{"formula": "ordered Sc₀.₅In₀.₂₅Al₀.₂₅N", "sg": "#6", "case": "+0.5% equibiaxial strain in (010)", "xc": "DFT-r2SCAN", "average volume per atom [Å^3/atom]": 14}